Simulation summary

rVV10 predicts that a sheet of ScInS3 in Cmc21 (1 layer) has a cleavage energy of 0.36 J/m². PET-OMat-S+D3(BJ) (machine-learned potential) predicts that a sheet of SnPt3S4Se4 in Cm (2 layers) has a cleavage energy of 0.45 J/m². r²SCAN+rVV10 predicts that a sheet of SnMoSe4 in Cm, monoclinic (1L nanosheet) has a cleavage energy of 0.37 J/m². r²SCAN+D3(BJ) gives a sheet of Bi2Te3-type In2Te3 in R-3m (3 layers) a cleavage energy of 0.35 J/m². rVV10 predicts that a sheet of PdP2S6 in C2, monoclinic (2L) has a cleavage energy of 0.35 J/m². r²SCAN+D3(BJ) gives a sheet of WMoSSe3 in Pmc2_1, orthorhombic (1L nanosheet) a cleavage energy of 0.46 J/m². vdW-DF2 gives a sheet of TaWS3Se in Pm, monoclinic (2L) a cleavage energy of 0.32 J/m². HSE06+D3 predicts that a sheet of titanium dibromide in C2/m, monoclinic (2L) has a cleavage energy of 0.23 J/m². rev-vdW-DF2 gives a sheet of CdCl2-type magnesium chloride (1L nanosheet) a cleavage energy of 0.19 J/m². PET-OMat-S+D3(BJ) (machine-learned potential) gives a sheet of HfVSnS6 in Cm, monoclinic (1L nanosheet) a cleavage energy of 0.41 J/m². PET-MAD-S 1.6+D3(BJ) (machine-learned potential) gives a sheet of HfTiS4 in C2/m (1 layer) a cleavage energy of 0.40 J/m². r²SCAN+rVV10 gives a sheet of Pb2CdO2I2 in C2/m (2 layers) a cleavage energy of 0.37 J/m². DFT-LDA gives a sheet of YFBr2 in P6_3/mmc, hexagonal (3L) a cleavage energy of 0.19 J/m². SCAN+rVV10 gives a sheet of silicon diselenide in P-4m2, tetragonal (3L) a cleavage energy of 0.24 J/m². r²SCAN+rVV10 gives a sheet of CaSn2S5 in Pmmn, orthorhombic (2L) a cleavage energy of 0.25 J/m². SevenNet-l3i5+D3(BJ) (machine-learned potential) predicts that a sheet of HfTeHI in R3m, rhombohedral (3L) has a cleavage energy of 0.49 J/m². r²SCAN+D3(BJ) gives a sheet of InSbO3 in R-3, rhombohedral (2L) a cleavage energy of 0.25 J/m². rVV10 gives a sheet of Zr2NbSe6 in C2/m (1 layer) a cleavage energy of 0.38 J/m². rVV10 gives a sheet of platinum diselenide in R-3m, rhombohedral (1L nanosheet) a cleavage energy of 0.46 J/m². rVV10 predicts that a sheet of zirconium monotelluride in P4/nmm, tetragonal (1L nanosheet) has a cleavage energy of 0.59 J/m². SevenNet-0+D3(BJ) (machine-learned potential) gives a sheet of kermesite (Sb2OS2) in P-1 (1 layer) (remark: doubtful) a cleavage energy of 0.46 J/m². r²SCAN+D3(BJ) predicts that a sheet of SnWMoS6 in Cm (2 layers) has a cleavage energy of 0.39 J/m². rVV10 predicts that a sheet of InSbS in C2/m (1 layer) has a cleavage energy of 0.38 J/m². rVV10 gives a sheet of germanium monosulfide in P3m1, trigonal (2L) a cleavage energy of 0.47 J/m².